Calculated properties

Formula & Space group & Case & Theory & Remark & Result \\
\hline
zinc-blende gallium arsenide & - & N_i, lowest-energy configuration for each charge state & r²SCAN & - & relaxation volume (charge -1, Fermi level at the valence band top) 11.0 Å³; relaxation volume (charge -1, Fermi level at the conduction band bottom) -6.8 Å³; slope of the formation energy with tensile biaxial strain in the (001) plane (charge -1, Fermi level at the valence band top, minimum over orientations) -114 meV/%; slope of the formation energy with tensile biaxial strain in the (001) plane (charge -1, Fermi level at the valence band top, maximum over orientations) 57 meV/%; slope of the formation energy with tensile strain under uniaxial stress along [110] (charge -1, Fermi level at the valence band top, minimum over orientations) -65 meV/%; slope of the formation energy with tensile strain under uniaxial stress along [110] (charge -1, Fermi level at the valence band top, maximum over orientations) 51 meV/% \\
amorphous In-Zn oxide (In:Zn = 5:1) & - & In atom (bonded to 5 O; to 6 O without the defect; 2.49 Å from the defect) at an O vacancy (charge 0; the missing O was bonded to 4 In; nearest metals In at 1.9 Å, In at 2.3 Å, In at 2.5 Å, In at 2.7 Å and Zn at 3.1 Å) & LAK on r²SCAN geometries & such values missed their lab check, which had only other elements; a learned potential made the glass; it may ionize in a larger cell & quadrupole coupling C_Q of ¹¹⁵In 320 MHz \\
wurtzite aluminum nitride & - & (O_N + C_N) complex, charge -1, spin 1/2, about Cs symmetry, nucleus: Al with 4 N at 1.89 to 1.93 Å, 2.94 Å from the atom with the most spin & r²SCAN on HSE06 geometries & this charge is never the stable one & quadrupole coupling eQVzz/h of ²⁷Al -2.62 MHz; net spin on the atom (in its Voronoi cell) 0.054 electrons \\
short-circuited LaNiO3(001)/ZrO2(001)/LaNiO3(001) capacitor with a polar Pca2_1 film and NiO2-terminated electrodes & - & 8-cation-plane film, cubic perovskite LaNiO3 lattice-matched to the film, atomically abrupt single-domain model, cubic fluorite (Fm-3m) reference for P & PBEsol in Quantum ESPRESSO on r²SCAN+rVV10 geometries & the same calculation in HSE06 missed its lab check; the electrode is strained by up to 5.7%; an electrode reconstructed; sensitive to spin; carriers spilled into the film in r2SCAN+rVV10, so barriers and fields reflect a pinned band edge, not the interface & electron barrier (interface that the polarization points away from) 3.73 eV; electron barrier (interface that the polarization points toward) 3.73 eV; hole barrier (interface that the polarization points away from) 0.14 eV; hole barrier (interface that the polarization points toward) 0.13 eV \\
thermal ALD of TiSi with Ti(C6H6)2 precursor followed by SiH3N(CH3)2 co-reactant on TiSi(210) (Si termination, cell with b < c < a) & - & doses: 10 Pa for 2 s then 100 Pa for 10 s, with 5 s purges & a mean-field microkinetic model on rev-vdW-DF2 (worse than guessing on published processes) & this model missed its lab check; the model has no sink for the precursor's carbon, so any that stays limits growth; no growth of TiSi, with solid SiC favoured; that may be false, as this functional puts deposition too far uphill & net Si growth per cycle (100 °C) 0.00 atoms/nm²; net Ti growth per cycle (100 °C) 0.00 atoms/nm² \\
molybdenum monocarbide & P-6m2 & Si_C, element-rich limits at μ_i = μ_i(pure element) or where a vacancy formation energy reaches zero, other compounds neglected & r²SCAN & not checked against measurements & solution energy (Mo-rich, Si from bulk Si) 2.48 eV; solution energy (C-rich, Si from bulk Si) 2.90 eV \\
amorphous In-Ga mixed oxide with a molar In-to-Ga ratio of 2:1 & - & O atom (bonded to 3 In and 1 Ga; 3.96 Å from the defect) at interstitial H (charge +1; as a hydroxyl; nearest metals Ga at 2.4 Å, In at 2.6 Å, Ga at 2.8 Å, Ga at 2.9 Å and In at 3.0 Å) & r²SCAN & such values missed their lab check; a learned potential made the glass; the sign means little, as η is near 1 & quadrupole coupling C_Q of ¹⁷O -1.97 MHz; field-gradient asymmetry η 0.90 \\
(001)-oriented SnF4 surface & - & reaction Sn(CH3CN)* + CH3CN(g) → Sn(CH3CN)2* at a top Sn atom (originally bonded to 6 F), 1.65 nm² supercell & ωB97M-V//r²SCAN+rVV10 & not checked against measurements; a state may be metastable & reaction energy of the ligand's uptake -0.66 eV \\